First-principles data

an isolated pair of neutral Be and Ca atoms, lowest electronic state found, positive if the Ca end is positive
functional: scalar-relativistic r2SCAN
μ(R = 0.07 Å): 2.11 D
μ(R = 0.1 Å): 2.07 D
μ(R = 0.125 Å): 2.03 D
μ(R = 0.15 Å): 1.44 D
μ(R = 0.2 Å): 1.21 D
μ(R = 0.25 Å): 1.07 D

an isolated pair of neutral Cl and Tl atoms, lowest electronic state found, positive if the Tl end is positive
functional: scalar-relativistic r2SCAN
μ(R = 1.3 Å): -1.49 D
μ(R = 1.4 Å): -1.71 D
μ(R = 1.5 Å): -1.70 D
μ(R = 1.6 Å): -1.47 D
μ(R = 1.8 Å): -0.54 D
μ(R = 2 Å): 0.77 D

gaseous CoBr(CO), name: bromo(carbonyl)cobalt
functional: ωB97M-V without VV10//ωB97X-D3(BJ)
permanent dipole moment: 4.10 D

Te + Lu system (two neutral atoms in free space), lowest electronic state found, positive if the Lu end is positive
functional: scalar-relativistic r2SCAN
μ(R = 1.5 Å): 0.11 D
μ(R = 1.6 Å): 1.08 D
μ(R = 1.8 Å): 2.94 D
μ(R = 2 Å): 4.23 D
μ(R = 2.2 Å): 5.04 D
μ(R = 2.4 Å): 5.75 D

Rh + Os system (two neutral atoms in free space), lowest electronic state found, positive if the Os end is positive
functional: scalar-relativistic r2SCAN
μ(R = 1.5 Å): -0.15 D
μ(R = 1.6 Å): 0.01 D
μ(R = 1.8 Å): 0.34 D
μ(R = 2 Å): -0.24 D
μ(R = 2.2 Å): -0.76 D

gaseous Nb(NtBu)(OH)3
functional: PBE0-D3(BJ)
permanent dipole moment: 3.31 D
energy of the highest occupied molecular orbital: -7.43 eV
calculated energy difference between the LUMO and the HOMO: 6.88 eV
zero-point vibrational energy: 436.5 kJ mol⁻¹
standard entropy S° at 298 K: 460 J/(mol K)
harmonic wavenumber of the strongest infrared band: 3949 1/cm

gaseous GeF4(PMe3)
functional: PBE0-D3(BJ)
permanent dipole moment: 8.55 D
energy of the highest occupied molecular orbital: -8.27 eV
calculated energy difference between the LUMO and the HOMO: 7.60 eV
zero-point vibrational energy: 325.8 kJ mol⁻¹
standard entropy S° at 298 K: 469 J/(mol K)
harmonic wavenumber of the strongest infrared band: 681 1/cm

gaseous W(SiH3O)2Cl2
functional: ωB97X-D3(BJ)
total dipole moment: 2.06 D

gaseous SiI2
functional: PBE0-D3(BJ)
total dipole moment: 0.64 D
HOMO level: -7.15 eV
calculated ε_LUMO − ε_HOMO: 3.88 eV
ZPE: 4.7 kJ mol⁻¹
standard entropy S° at 298 K: 320 J/(mol K)

gaseous GeCl(NH2)3
functional: PBE0-D3(BJ)
permanent dipole moment: 0.39 D
energy of the highest occupied molecular orbital: -7.79 eV
calculated energy difference between the LUMO and the HOMO: 7.18 eV
zero-point vibrational energy: 209.4 kJ mol⁻¹
standard entropy S° at 298 K: 374 J/(mol K)
harmonic wavenumber of the strongest infrared band: 583 1/cm

F + Te system (two neutral atoms in free space), lowest electronic state found, positive if the Te end is positive
functional: scalar-relativistic r2SCAN
μ(R = 0.5 Å): 1.96 D
μ(R = 0.6 Å): 1.72 D
μ(R = 0.7 Å): -1.85 D
μ(R = 0.8 Å): -3.60 D
μ(R = 0.9 Å): -3.94 D
μ(R = 1 Å): -3.16 D

gaseous BH(OEt), name: ethoxohydridoboron
functional: ωB97M-V without VV10//ωB97X-D3(BJ)
permanent dipole moment: 1.95 D

S + Ta system (two neutral atoms in free space), lowest electronic state found, positive if the Ta end is positive
functional: scalar-relativistic r2SCAN
μ(R = 2 Å): 3.04 D

gaseous Ir(iPr-fmd)3, iPr-fmd: N,N'-diisopropylformamidinato
functional: PBE0-D3(BJ)
permanent dipole moment: 0.67 D
energy of the highest occupied molecular orbital: -4.73 eV
calculated energy difference between the LUMO and the HOMO: 4.53 eV
zero-point vibrational energy: 1713.7 kJ mol⁻¹
standard entropy S° at 298 K: 872 J/(mol K)
harmonic wavenumber of the strongest infrared band: 1648 1/cm

gaseous [ScPh3]2
functional: PBE0-D3(BJ)
permanent dipole moment: 0.99 D
energy of the highest occupied molecular orbital: -6.58 eV
calculated energy difference between the LUMO and the HOMO: 4.42 eV
zero-point vibrational energy: 1420.7 kJ mol⁻¹
standard entropy S° at 298 K: 915 J/(mol K)
harmonic wavenumber of the strongest infrared band: 721 1/cm

gaseous Mo(O)H2, name: dihydridooxomolybdenum
functional: ωB97M-V without VV10//ωB97X-D3(BJ)
permanent dipole moment: 1.16 D